Relaxed structures from a DFT study of N on C's site next to N on C's site in SiC (P63mc)

They can include metastable forms and reference structures, such as a clean host or a free molecule. Learned potentials proposed many of the starting structures, and made any amorphous part.

A periodic cell (C198N2Si200, charge +2), relaxed in r2SCAN:
400
Lattice="15.3894 0 0 -7.6947 13.3276 0 0 0 20.1543" pbc="T T T"
C -0.001 0.001 1.888
C 3.077 0.002 1.891
C 6.155 0.003 1.891
C 9.234 0.001 1.889
C 12.311 0.001 1.888
C -1.54 2.666 1.888
C 1.537 2.665 1.888
C 4.617 2.675 1.911
C 7.695 2.667 1.89
C 10.772 2.666 1.888
C -3.078 5.331 1.889
C 0.001 5.33 1.89
C 3.082 5.327 1.908
C 6.148 5.335 1.931
C 9.232 5.33 1.89
C -1.539 7.996 1.89
C 1.542 7.995 1.892
C 4.622 7.995 1.908
C 7.686 7.992 1.911
C 10.77 7.996 1.891
C -3.079 10.663 1.89
C 0 10.662 1.89
C 3.079 10.662 1.89
C 6.155 10.664 1.888
C 9.231 10.661 1.891
Si -0.005 1.776 2.517
Si 3.069 1.775 2.514
Si 6.162 1.774 2.514
Si 9.238 1.775 2.516
Si 12.312 1.777 2.517
Si -1.54 4.44 2.517
Si 1.53 4.436 2.513
Si 4.609 4.441 2.488
Si 7.707 4.436 2.51
Si 10.777 4.439 2.516
Si -3.077 7.107 2.517
Si -0.002 7.107 2.517
Si 3.074 7.111 2.511
Si 6.153 7.115 2.488
Si 9.24 7.104 2.514
Si -4.617 9.775 2.518
Si -1.539 9.774 2.518
Si 1.539 9.776 2.517
Si 4.618 9.785 2.513
Si 7.692 9.783 2.514
Si -6.159 12.441 2.516
Si -3.078 12.439 2.518
Si 0.002 12.439 2.517
Si 3.079 12.442 2.517
Si 6.155 12.444 2.517
C 0.001 1.778 4.414
C 3.083 1.798 4.412
C 6.151 1.798 4.412
C 9.23 1.783 4.414
C 12.311 1.778 4.414
C -1.535 4.442 4.414
C 1.559 4.438 4.412
C 10.766 4.443 4.414
N 4.628 4.468 4.412
C 7.669 4.457 4.409
C -3.082 7.107 4.414
C 0.007 7.106 4.414
C 3.111 7.089 4.411
N 6.139 7.086 4.412
C 9.213 7.102 4.412
C -4.62 9.773 4.414
C -1.539 9.774 4.414
C 1.545 9.769 4.414
C 4.631 9.759 4.412
C 7.679 9.759 4.412
C -6.158 12.441 4.414
C -3.079 12.442 4.414
C -0.001 12.444 4.414
C 3.08 12.436 4.414
C 6.155 12.438 4.414
Si -0.002 0.001 5.042
Si 9.234 0 5.041
Si 12.311 0.002 5.041
Si 4.618 2.632 5.049
Si 1.53 2.661 5.046
Si 7.698 2.662 5.046
Si 10.774 2.665 5.041
Si 13.849 2.665 5.041
Si -3.077 5.331 5.041
Si -0.002 5.333 5.042
Si 6.169 5.323 5.043
Si 9.239 5.33 5.046
Si -4.614 8 5.041
Si -1.54 7.998 5.04
Si 1.535 7.999 5.043
Si 7.724 8.013 5.049
Si -6.152 10.662 5.041
Si -3.077 10.662 5.04
Si -0.002 10.662 5.04
Si 3.075 10.663 5.042
Si 6.155 10.672 5.046
Si -4.615 13.324 5.041
Si -1.541 13.324 5.041
Si 3.051 5.34 5.051
Si 4.596 8.016 5.051
C -0.001 0.001 6.927
C 3.077 0.003 6.925
C 6.155 0.004 6.925
C 9.234 0.001 6.926
C 12.311 0.001 6.927
C -1.54 2.666 6.927
C 1.537 2.665 6.928
C 4.616 2.683 6.911
C 7.694 2.669 6.925
C 10.772 2.666 6.927
C -3.079 5.33 6.926
C 0.002 5.329 6.925
C 3.089 5.324 6.913
C 6.14 5.34 6.893
C 9.231 5.33 6.925
C -1.539 7.996 6.926
C 1.543 7.994 6.924
C 4.629 7.991 6.913
C 7.679 7.989 6.911
C 10.769 7.995 6.925
C -3.079 10.663 6.926
C 0.001 10.662 6.926
C 3.08 10.662 6.926
C 6.155 10.664 6.928
C 9.23 10.662 6.925
Si 1.535 0.887 7.563
Si 4.616 0.884 7.557
Si 7.696 0.886 7.562
Si 10.773 0.889 7.562
Si 13.849 0.889 7.563
Si 3.069 3.549 7.565
Si 6.16 3.55 7.557
Si -0.005 3.553 7.563
Si 9.238 3.551 7.564
Si 12.312 3.554 7.562
Si -1.541 6.22 7.561
Si 1.532 6.22 7.559
Si 4.61 6.224 7.565
Si 7.701 6.218 7.557
Si 10.776 6.219 7.562
Si -3.077 8.886 7.56
Si -0.002 8.887 7.56
Si 3.074 8.891 7.559
Si 6.156 8.896 7.565
Si 9.237 8.888 7.557
Si -1.539 11.55 7.56
Si -4.616 11.55 7.56
Si 1.538 11.552 7.561
Si 4.616 11.556 7.563
Si 7.694 11.555 7.563
C 4.616 0.894 9.447
C 3.077 3.555 9.45
C 6.154 3.56 9.443
C 1.542 6.217 9.448
C 4.616 6.22 9.447
C 7.689 6.218 9.443
C 3.081 8.884 9.448
C 6.155 8.885 9.45
C 9.229 8.883 9.447
C 1.538 0.889 9.453
C 7.694 0.89 9.452
C 10.772 0.889 9.454
C 13.85 0.889 9.454
C -0.001 3.554 9.454
C 9.233 3.554 9.453
C 12.311 3.554 9.454
C -1.539 6.219 9.452
C 10.771 6.219 9.452
C -3.079 8.885 9.452
C 0.001 8.885 9.451
C -4.618 11.551 9.452
C -1.54 11.552 9.452
C 1.539 11.551 9.452
C 4.617 11.551 9.454
C 7.694 11.551 9.453
Si -0.002 0.001 10.081
Si 3.076 0.001 10.078
Si 6.156 0.001 10.078
Si 9.234 0 10.08
Si 12.311 0.002 10.081
Si 1.536 2.665 10.08
Si 4.616 2.667 10.078
Si 7.696 2.666 10.078
Si 10.774 2.665 10.081
Si 13.849 2.665 10.081
Si -3.078 5.33 10.08
Si -0.002 5.33 10.079
Si 3.076 5.33 10.08
Si 6.154 5.332 10.08
Si 9.234 5.33 10.078
Si -4.617 7.996 10.078
Si -1.54 7.997 10.079
Si 1.539 7.997 10.077
Si 4.617 7.999 10.08
Si 7.693 7.997 10.078
Si -6.157 10.663 10.078
Si -3.078 10.663 10.079
Si 0 10.663 10.079
Si 3.078 10.664 10.079
Si 6.155 10.666 10.08
C 0 0 11.967
C 3.078 0.001 11.964
C 6.154 0.001 11.964
C 9.232 0 11.966
C 12.311 0 11.967
C -1.539 2.666 11.967
C 1.539 2.666 11.966
C 4.617 2.667 11.963
C 7.693 2.667 11.964
C 10.771 2.666 11.966
C -3.079 5.332 11.966
C 0 5.332 11.965
C 3.078 5.332 11.964
C 6.155 5.332 11.963
C 9.231 5.332 11.964
C -4.618 7.997 11.964
C -1.539 7.997 11.965
C 1.539 7.996 11.963
C 4.617 7.996 11.964
C 7.694 7.996 11.963
C -6.156 10.661 11.964
C -3.079 10.663 11.965
C -0.001 10.662 11.965
C 3.077 10.661 11.965
C 6.155 10.662 11.966
Si -0.001 1.777 12.598
Si 3.078 1.777 12.597
Si 6.155 1.777 12.597
Si 9.233 1.777 12.597
Si 12.311 1.777 12.598
Si -1.54 4.443 12.597
Si 1.538 4.443 12.597
Si 4.616 4.443 12.597
Si 7.694 4.443 12.597
Si 10.772 4.443 12.597
Si -3.079 7.109 12.597
Si -0.001 7.109 12.597
Si 3.077 7.109 12.597
Si 6.155 7.109 12.597
Si 9.233 7.109 12.597
Si -4.617 9.774 12.597
Si -1.54 9.774 12.597
Si 1.538 9.774 12.597
Si 4.616 9.775 12.597
Si 7.694 9.774 12.597
Si -6.156 12.439 12.597
Si -3.078 12.439 12.597
Si -0.001 12.439 12.597
Si 3.077 12.439 12.597
Si 6.155 12.44 12.598
C 0 1.778 14.493
C 3.078 1.778 14.492
C 6.155 1.778 14.492
C 9.232 1.778 14.492
C 12.311 1.778 14.493
C -1.539 4.444 14.492
C 1.539 4.443 14.493
C 4.617 4.443 14.493
C 7.693 4.443 14.492
C 10.771 4.444 14.492
C -3.079 7.109 14.492
C 0 7.109 14.492
C 3.078 7.108 14.493
C 6.155 7.108 14.493
C 9.233 7.109 14.492
C -4.617 9.774 14.492
C -1.54 9.774 14.492
C 1.538 9.773 14.492
C 4.616 9.773 14.493
C 7.694 9.773 14.492
C -6.156 12.439 14.493
C -3.078 12.44 14.492
C -0.001 12.44 14.492
C 3.077 12.439 14.492
C 6.155 12.439 14.493
Si 0 0 15.114
Si 3.078 0 15.115
Si 6.155 0 15.115
Si 9.232 0 15.114
Si 12.311 0 15.114
Si -1.54 2.666 15.114
Si 1.539 2.666 15.114
Si 4.617 2.666 15.115
Si 7.694 2.666 15.115
Si 10.772 2.666 15.114
Si -3.079 5.332 15.114
Si -0.001 5.332 15.115
Si 3.077 5.332 15.114
Si 6.155 5.331 15.114
Si 9.233 5.332 15.115
Si -4.617 7.998 15.115
Si -1.54 7.998 15.115
Si 1.538 7.997 15.115
Si 4.616 7.997 15.114
Si 7.695 7.997 15.115
Si -6.156 10.662 15.115
Si -3.078 10.662 15.115
Si -0.001 10.662 15.115
Si 3.077 10.662 15.115
Si 6.155 10.662 15.114
C 0 0 17.005
C 3.078 0.001 17.007
C 6.155 0.001 17.007
C 9.233 0 17.005
C 12.311 0 17.004
C -1.539 2.666 17.004
C 1.539 2.666 17.006
C 4.617 2.667 17.008
C 7.693 2.667 17.008
C 10.772 2.666 17.005
C -3.079 5.332 17.005
C 0 5.332 17.006
C 3.078 5.331 17.008
C 6.155 5.332 17.009
C 9.232 5.332 17.008
C -4.618 7.997 17.007
C -1.539 7.997 17.006
C 1.539 7.996 17.008
C 4.617 7.996 17.008
C 7.694 7.996 17.008
C -6.156 10.662 17.007
C -3.079 10.663 17.006
C -0.001 10.662 17.006
C 3.077 10.662 17.006
C 6.155 10.662 17.006
Si 1.538 0.888 17.632
Si 4.616 0.89 17.635
Si 7.694 0.888 17.633
Si 10.772 0.889 17.632
Si 13.85 0.889 17.632
Si -0.001 3.554 17.632
Si 3.077 3.554 17.632
Si 6.155 3.555 17.634
Si 9.234 3.554 17.632
Si 12.311 3.554 17.632
Si -1.54 6.22 17.633
Si 1.538 6.219 17.634
Si 4.616 6.22 17.632
Si 7.694 6.219 17.633
Si 10.773 6.22 17.633
Si -3.078 8.886 17.634
Si -0.001 8.886 17.634
Si 3.078 8.886 17.634
Si 6.155 8.886 17.632
Si 9.233 8.885 17.635
Si -4.617 11.551 17.634
Si -1.54 11.551 17.634
Si 1.538 11.551 17.633
Si 4.616 11.552 17.632
Si 7.694 11.552 17.632
C 1.538 0.889 19.531
C 4.616 0.893 19.539
C 7.694 0.889 19.532
C 10.772 0.889 19.53
C 13.85 0.889 19.53
C -0.001 3.554 19.531
C 3.077 3.554 19.535
C 6.155 3.558 19.542
C 9.233 3.554 19.531
C 12.311 3.554 19.53
C -1.539 6.22 19.532
C 1.541 6.218 19.538
C 4.616 6.22 19.539
C 7.691 6.219 19.542
C 10.772 6.22 19.532
C -3.079 8.885 19.533
C 0.001 8.885 19.533
C 3.08 8.884 19.538
C 6.155 8.886 19.535
C 9.23 8.883 19.539
C -4.618 11.551 19.533
C -1.54 11.552 19.533
C 1.539 11.551 19.532
C 4.616 11.551 19.531
C 7.694 11.551 19.531
Si -0.002 0.001 20.149
Si 12.311 0.002 20.15
Si 1.534 2.664 20.148
Si 4.615 2.669 20.149
Si 7.699 2.664 20.148
Si 10.774 2.665 20.149
Si 13.849 2.665 20.15
Si 3.077 5.328 20.147
Si 6.152 5.333 20.147
Si 9.237 5.329 20.148
Si 4.619 7.999 20.147
Si 7.691 7.997 20.149
Si 6.155 10.667 20.148
Si 3.075 0 20.151
Si 6.157 0 20.151
Si 9.235 0 20.15
Si -3.077 5.33 20.15
Si -0.003 5.329 20.15
Si -4.616 7.996 20.151
Si -1.539 7.996 20.151
Si 1.538 7.997 20.151
Si -6.157 10.664 20.151
Si -3.078 10.662 20.152
Si 0 10.663 20.151
Si 3.078 10.665 20.15

A periodic cell (C198N2Si200, charge +1, net moment 1 μB), relaxed in r2SCAN:
400
Lattice="15.3894 0 0 -7.6947 13.3276 0 0 0 20.1543" pbc="T T T"
Si 3.075 0.001 -0.001
Si 6.156 0 0
Si 9.234 0.001 -0.001
Si 12.311 0.002 -0.002
Si 4.615 2.67 0
Si 10.774 2.665 -0.001
Si 13.849 2.666 -0.002
Si -3.078 5.33 -0.001
Si -0.003 5.33 -0.002
Si 6.151 5.334 0.001
Si -4.617 7.996 0
Si -1.54 7.997 -0.001
Si 1.537 7.998 -0.001
Si 7.689 7.996 0
Si -6.158 10.664 -0.001
Si -3.079 10.663 -0.001
Si -0.001 10.663 -0.001
Si 3.077 10.665 -0.002
C -0.001 0.001 1.889
C 3.077 0.003 1.892
C 6.155 0.003 1.891
C 9.233 0.001 1.89
C 12.311 0.001 1.89
C -1.54 2.666 1.89
C 1.537 2.666 1.888
C 4.617 2.676 1.912
C 7.695 2.667 1.891
C 10.772 2.666 1.89
C -3.079 5.331 1.89
C 0 5.331 1.89
C 3.081 5.328 1.906
C 6.148 5.336 1.933
C 9.232 5.33 1.891
C -1.539 7.997 1.889
C 1.541 7.996 1.892
C 4.621 7.995 1.906
C 7.686 7.992 1.912
C 10.769 7.996 1.891
C -3.08 10.663 1.89
C 0 10.663 1.889
C 3.078 10.662 1.89
C 6.155 10.664 1.888
C 9.23 10.661 1.892
Si -0.004 1.777 2.519
Si 3.07 1.777 2.518
Si 6.162 1.776 2.518
Si 9.238 1.775 2.522
Si 12.311 1.777 2.521
Si -1.541 4.442 2.521
Si 1.53 4.438 2.516
Si 4.609 4.443 2.498
Si 7.706 4.436 2.516
Si 10.776 4.44 2.522
Si -3.077 7.107 2.521
Si -0.002 7.108 2.52
Si 3.073 7.111 2.513
Si 6.151 7.115 2.498
Si 9.238 7.103 2.518
Si -4.618 9.774 2.52
Si -1.539 9.774 2.52
Si 1.538 9.776 2.52
Si 4.616 9.784 2.516
Si 7.691 9.78 2.518
Si -6.159 12.441 2.519
Si -3.078 12.44 2.52
Si 0.001 12.439 2.521
Si 3.078 12.442 2.521
Si 6.154 12.443 2.519
C 0.002 1.778 4.415
C 3.087 1.803 4.414
C 6.155 1.795 4.412
C 9.233 1.781 4.417
C 12.312 1.777 4.416
C -1.535 4.443 4.415
C 1.555 4.438 4.411
C 7.682 4.45 4.408
C 10.769 4.442 4.417
N 4.625 4.472 4.411
C -3.081 7.106 4.415
C 0.006 7.107 4.415
C 3.109 7.09 4.408
N 6.135 7.086 4.411
C 9.218 7.1 4.412
C -4.62 9.772 4.414
C -1.538 9.773 4.414
C 1.543 9.769 4.415
C 4.629 9.762 4.411
C 7.676 9.753 4.414
C -6.157 12.44 4.415
C -3.078 12.443 4.414
C 0 12.443 4.415
C 3.08 12.436 4.415
C 6.156 12.437 4.415
Si -0.002 0.001 5.041
Si 3.082 0.002 5.041
Si 6.155 -0.001 5.042
Si 9.236 0 5.042
Si 12.309 0.001 5.041
Si -1.54 2.667 5.041
Si 1.532 2.664 5.046
Si 7.696 2.664 5.047
Si 10.776 2.664 5.043
Si -3.077 5.329 5.042
Si 0.002 5.334 5.044
Si 9.235 5.331 5.046
Si -4.617 7.998 5.042
Si -1.54 7.997 5.039
Si 1.542 7.995 5.046
Si -3.077 10.661 5.04
Si 0 10.663 5.039
Si 3.076 10.659 5.044
Si 6.153 10.669 5.046
Si 9.234 10.657 5.041
Si 4.632 2.643 5.053
Si 3.043 5.346 5.051
Si 6.189 5.312 5.058
Si 4.586 8.019 5.051
Si 7.721 7.995 5.053
C -0.001 0.001 6.928
C 3.076 0.003 6.925
C 6.156 0.004 6.925
C 9.233 0 6.928
C 12.311 0.001 6.927
C -1.54 2.666 6.927
C 1.538 2.668 6.929
C 4.613 2.681 6.914
C 7.694 2.67 6.927
C 10.772 2.666 6.929
C -3.078 5.332 6.928
C 0 5.331 6.926
C 3.088 5.327 6.914
C 6.138 5.342 6.903
C 9.23 5.33 6.927
C -1.539 7.997 6.926
C 1.541 7.995 6.926
C 4.626 7.99 6.914
C 7.679 7.993 6.914
C 10.769 7.995 6.926
C -3.079 10.663 6.926
C 0 10.662 6.926
C 3.078 10.662 6.926
C 6.153 10.661 6.929
C 9.23 10.662 6.925
Si 6.153 3.557 7.548
Si 1.534 6.221 7.55
Si 7.691 6.221 7.548
Si 3.074 8.889 7.55
Si 1.537 0.89 7.561
Si 4.615 0.889 7.552
Si 7.698 0.889 7.56
Si 10.771 0.889 7.559
Si 13.849 0.89 7.56
Si -0.004 3.554 7.559
Si 3.076 3.553 7.564
Si 9.238 3.551 7.563
Si 12.31 3.555 7.559
Si -1.539 6.22 7.559
Si 4.617 6.219 7.567
Si 10.774 6.217 7.56
Si -3.078 8.884 7.557
Si 0.001 8.885 7.559
Si 6.156 8.887 7.564
Si 9.233 8.886 7.552
Si -4.616 11.55 7.558
Si -1.538 11.551 7.557
Si 1.538 11.55 7.559
Si 4.614 11.554 7.559
Si 7.693 11.552 7.561
C 4.617 0.893 9.446
C 6.157 3.557 9.443
C 1.543 6.217 9.445
C 7.693 6.217 9.443
C 3.082 8.883 9.445
C 9.23 8.882 9.446
C 1.539 0.889 9.453
C 7.695 0.889 9.453
C 10.773 0.888 9.453
C 13.85 0.889 9.454
C 0 3.554 9.453
C 3.079 3.555 9.452
C 9.234 3.554 9.454
C 12.312 3.554 9.453
C -1.538 6.219 9.452
C 4.618 6.219 9.451
C 10.772 6.219 9.453
C -3.078 8.885 9.451
C 0.002 8.884 9.452
C 6.156 8.884 9.452
C -4.618 11.551 9.451
C -1.539 11.551 9.451
C 1.54 11.55 9.452
C 4.617 11.551 9.453
C 7.694 11.551 9.453
Si -0.001 0.001 10.078
Si 3.078 0.001 10.075
Si 6.157 0.001 10.075
Si 9.235 0 10.077
Si 12.311 0 10.078
Si -1.539 2.666 10.078
Si 1.538 2.665 10.078
Si 4.619 2.667 10.075
Si 7.696 2.666 10.076
Si 10.774 2.665 10.078
Si -3.077 5.33 10.077
Si 0.001 5.331 10.075
Si 3.077 5.331 10.078
Si 6.157 5.33 10.076
Si 9.234 5.33 10.076
Si -4.617 7.996 10.075
Si -1.539 7.996 10.076
Si 1.541 7.996 10.072
Si 4.617 7.997 10.078
Si 7.694 7.994 10.075
Si -6.157 10.661 10.075
Si -3.078 10.662 10.076
Si 0.001 10.662 10.076
Si 3.079 10.662 10.075
Si 6.155 10.663 10.078
C 0 0 11.966
C 3.079 0.001 11.964
C 6.155 0.001 11.964
C 9.233 0 11.966
C 12.311 0 11.967
C -1.539 2.666 11.967
C 1.54 2.666 11.966
C 4.618 2.666 11.963
C 7.694 2.666 11.965
C 10.772 2.666 11.967
C -3.078 5.331 11.966
C 0.001 5.332 11.964
C 3.079 5.331 11.966
C 6.156 5.331 11.964
C 9.233 5.332 11.965
C -4.618 7.997 11.964
C -1.539 7.997 11.965
C 1.54 7.996 11.962
C 4.617 7.996 11.965
C 7.695 7.995 11.963
C -6.156 10.661 11.964
C -3.078 10.662 11.965
C 0 10.662 11.965
C 3.078 10.661 11.964
C 6.156 10.661 11.966
Si 0 1.777 12.597
Si 3.079 1.777 12.596
Si 6.156 1.777 12.596
Si 9.233 1.777 12.597
Si 12.311 1.777 12.597
Si -1.539 4.443 12.596
Si 1.539 4.443 12.597
Si 4.617 4.443 12.596
Si 7.695 4.442 12.597
Si 10.772 4.443 12.597
Si -3.078 7.108 12.596
Si 0 7.109 12.595
Si 3.078 7.108 12.596
Si 6.156 7.108 12.596
Si 9.234 7.108 12.596
Si -4.617 9.773 12.596
Si -1.539 9.774 12.596
Si 1.539 9.773 12.595
Si 4.616 9.774 12.597
Si 7.695 9.773 12.596
Si -6.155 12.439 12.596
Si -3.078 12.439 12.596
Si 0 12.439 12.596
Si 3.077 12.439 12.596
Si 6.156 12.439 12.597
C 0 1.777 14.493
C 3.079 1.778 14.493
C 6.155 1.777 14.493
C 9.233 1.778 14.493
C 12.311 1.777 14.493
C -1.539 4.443 14.492
C 1.539 4.443 14.493
C 4.617 4.443 14.493
C 7.694 4.443 14.493
C 10.772 4.443 14.493
C -3.079 7.109 14.492
C 0 7.109 14.492
C 3.078 7.108 14.493
C 6.155 7.108 14.493
C 9.233 7.108 14.493
C -4.617 9.774 14.492
C -1.539 9.774 14.492
C 1.538 9.773 14.492
C 4.616 9.773 14.493
C 7.695 9.773 14.493
C -6.155 12.439 14.492
C -3.078 12.439 14.492
C -0.001 12.44 14.492
C 3.077 12.439 14.492
C 6.156 12.439 14.493
Si 0 0 15.114
Si 3.078 0 15.115
Si 6.155 0 15.115
Si 9.233 0 15.115
Si 12.311 0 15.114
Si -1.539 2.666 15.114
Si 1.539 2.666 15.114
Si 4.617 2.666 15.115
Si 7.694 2.666 15.115
Si 10.772 2.666 15.115
Si -3.078 5.332 15.115
Si 0 5.332 15.115
Si 3.077 5.332 15.115
Si 6.156 5.331 15.115
Si 9.233 5.332 15.115
Si -4.617 7.997 15.115
Si -1.539 7.997 15.114
Si 1.539 7.997 15.115
Si 4.616 7.997 15.115
Si 7.695 7.996 15.115
Si -6.156 10.662 15.115
Si -3.078 10.662 15.115
Si -0.001 10.662 15.114
Si 3.077 10.662 15.115
Si 6.155 10.662 15.114
C 0 0 17.005
C 3.078 0.001 17.007
C 6.155 0.001 17.007
C 9.233 0 17.006
C 12.311 0 17.005
C -1.54 2.666 17.005
C 1.539 2.666 17.006
C 4.617 2.667 17.009
C 7.693 2.667 17.008
C 10.772 2.666 17.005
C -3.079 5.332 17.006
C 0 5.332 17.006
C 3.078 5.331 17.008
C 6.155 5.332 17.009
C 9.232 5.332 17.008
C -4.618 7.997 17.007
C -1.54 7.997 17.006
C 1.539 7.997 17.008
C 4.617 7.996 17.008
C 7.693 7.996 17.009
C -6.156 10.662 17.007
C -3.079 10.663 17.006
C -0.001 10.662 17.006
C 3.077 10.662 17.006
C 6.155 10.662 17.006
Si 1.538 0.889 17.634
Si 4.616 0.89 17.636
Si 7.695 0.889 17.634
Si 10.772 0.889 17.634
Si 13.85 0.889 17.633
Si -0.001 3.555 17.633
Si 3.077 3.554 17.634
Si 6.155 3.556 17.636
Si 9.234 3.554 17.634
Si 12.311 3.555 17.634
Si -1.54 6.22 17.634
Si 1.538 6.22 17.635
Si 4.616 6.22 17.634
Si 7.693 6.219 17.636
Si 10.773 6.22 17.634
Si -3.079 8.886 17.635
Si -0.001 8.886 17.635
Si 3.077 8.886 17.635
Si 6.155 8.886 17.634
Si 9.232 8.885 17.636
Si -4.617 11.551 17.635
Si -1.54 11.551 17.635
Si 1.538 11.551 17.634
Si 4.616 11.552 17.633
Si 7.694 11.551 17.634
C 1.538 0.889 19.531
C 4.616 0.893 19.539
C 7.694 0.89 19.533
C 10.772 0.889 19.531
C 13.849 0.889 19.531
C -0.001 3.555 19.531
C 3.077 3.555 19.535
C 6.155 3.558 19.543
C 9.233 3.554 19.532
C 12.311 3.555 19.531
C -1.54 6.22 19.532
C 1.54 6.219 19.537
C 4.615 6.22 19.539
C 7.69 6.218 19.543
C 10.771 6.22 19.533
C -3.08 8.886 19.533
C 0 8.885 19.533
C 3.079 8.885 19.537
C 6.155 8.886 19.535
C 9.229 8.883 19.539
C -4.618 11.551 19.534
C -1.54 11.552 19.533
C 1.538 11.551 19.532
C 4.616 11.551 19.531
C 7.694 11.551 19.531
Si -0.002 0.001 20.152
Si 1.534 2.664 20.15
Si 7.698 2.664 20.152
Si 3.076 5.329 20.15
Si 9.236 5.329 20.152
Si 4.618 7.999 20.15
Si 6.155 10.667 20.15
